DFT results

- unmodified RuAl (110) surface, ordered monolayer of the sulfonic acid C18H38O3S (R-SO3H → RSO3* + ½ H2, R = octadecyl): rev-vdW-DF2 (remark: not checked against measurements; r2SCAN+rVV10's magnetism here may be an artefact; a small difference, which magnifies errors) differential reaction energy per molecule from 3.19 to 3.99 molecules/nm² (negative = favorable) -3.1 eV
- unpassivated (110) face of rutile-structured GeO₂, ordered monolayer of the thiol C10H5F17S (R-SH → RS* + H*, R = 1H,1H,2H,2H-perfluorodecyl, H* on a surface anion): r2SCAN+rVV10 on rev-vdW-DF2 geometries (remark: not checked against measurements; sensitive to the slab's thickness; a small difference, which magnifies errors) differential reaction energy per molecule from 2.24 to 2.80 molecules/nm² (negative = favorable) -2.4 eV, differential reaction energy per molecule from 2.80 to 3.74 molecules/nm² (negative = favorable) -1.4 eV
- bare m-ZrO₂(001) surface, ordered monolayer of the sulfonic acid C6H6O3S (R-SO3H → RSO3* + H*, R = phenyl, H* on a surface anion): optB88-vdW on rev-vdW-DF2 geometries (remark: not checked against measurements; the surface may rebuild to a lower form; a small difference, which magnifies errors; at one density or more, includes a rearrangement of the surface) differential reaction energy per molecule from 2.48 to 3.73 molecules/nm² (negative = favorable) -2.7 eV
- adsorbate-free Cu(100) surface, ordered monolayer of the sulfonic acid C10H5F17O3S (R-SO3H → RSO3* + ½ H2, R = 1H,1H,2H,2H-perfluorodecyl): rev-vdW-DF2 (remark: not checked against measurements; a small difference, which magnifies errors) differential reaction energy per molecule from 2.25 to 2.63 molecules/nm² (negative = favorable) -3.3 eV, differential reaction energy per molecule from 2.63 to 3.16 molecules/nm² (negative = favorable) -1.7 eV